Within r2SCAN+rVV10 with HSE06 band edges, rhombohedral ZnGeO3(0001) on cubic Si(111) is found to have a valence offset (film less substrate) of -4.09 eV and a conduction offset (film less substrate) of -0.738 eV.
rhombohedral CuAlO2(01-12) on monoclinic TiS3(001) was studied in r2SCAN+rVV10 with HSE06 band edges, where its valence offset (film less substrate) equals -0.0992 eV and its conduction offset (film less substrate) equals 2.31 eV.
Within r2SCAN+rVV10 with HSE06 band edges, cubic BeS(110) on rhombohedral Al2O3(11-23), lattice match 2 is found to have a valence offset (film less substrate) of 1.49 eV and a conduction offset (film less substrate) of -2.63 eV.
Within r2SCAN+rVV10 with HSE06 band edges, hexagonal MoSe2(0001) on monoclinic AlNbO4(001) is found to have a valence offset (film less substrate) of 3.02 eV and a conduction offset (film less substrate) of -0.699 eV.
triclinic Ca2V2O7(001) on tetragonal Na2HgO2(110) was studied in r2SCAN+rVV10 with HSE06 band edges, where its valence offset (film less substrate) equals -1.05 eV and its conduction offset (film less substrate) equals 0.672 eV.
Within r2SCAN+rVV10 with HSE06 band edges, Fd-3m La2Hf2O7(110) on P31c Si3N4(10-10) is found to have a valence offset (film less substrate) of -1.49 eV and a conduction offset (film less substrate) of -1.73 eV.
Within r2SCAN+rVV10 with HSE06 band edges, F-43m CdTe(110) on C2/c GdNbO4(110) (remark: 4f levels left out) is found to have a valence offset (film less substrate) of 2.02 eV and a conduction offset (film less substrate) of -1.88 eV.
P42/mnm MgF2(100) on P42/mnm TiO2(100), fit 2 was studied in r2SCAN+rVV10 with HSE06 band edges, where its valence offset (film less substrate) equals -3.12 eV and its conduction offset (film less substrate) equals 3.14 eV.
orthorhombic BaI2(001) on TiO2(101) [P4_2/mnm] was studied in r2SCAN+rVV10 with HSE06 band edges, where its valence offset (film less substrate) equals 1.15 eV and its conduction offset (film less substrate) equals 1.67 eV.
Within r2SCAN+rVV10 with HSE06 band edges, cubic RbF(100) on cubic Si(110), lattice match 4 is found to have a valence offset (film less substrate) of -4.48 eV and a conduction offset (film less substrate) of 2.15 eV.
orthorhombic Na3AgO2(110) on cubic InP(110) was studied in r2SCAN+rVV10 with HSE06 band edges, where its valence offset (film less substrate) equals -0.310 eV and its conduction offset (film less substrate) equals 0.603 eV.
Within r2SCAN+rVV10 with HSE06 band edges, hexagonal CdSe(0001)A on rhombohedral Sb2Te3(0001) is found to have a valence offset (film less substrate) of -0.443 eV and a conduction offset (film less substrate) of 0.803 eV.
InSe(0001) [P-6m2] on cubic Si(111), lattice match 2 was studied in r2SCAN+rVV10 with HSE06 band edges, where its valence offset (film less substrate) equals 0.540 eV and its conduction offset (film less substrate) equals 0.526 eV.
Within r2SCAN+rVV10 with HSE06 band edges, trigonal CaCd2P2(0001) on tetragonal HfO2(101) is found to have a valence offset (film less substrate) of 4.78 eV and a conduction offset (film less substrate) of 0.0908 eV.
Within r2SCAN+rVV10 with HSE06 band edges, Pbcn CaB2O4(001) on P4mm BaTiO3(210) is found to have a valence offset (film less substrate) of -0.909 eV and a conduction offset (film less substrate) of 3.03 eV.
Within r2SCAN+rVV10 with HSE06 band edges, cubic InSb(110) on cubic SrF2(110) is found to have a valence offset (film less substrate) of 5.10 eV.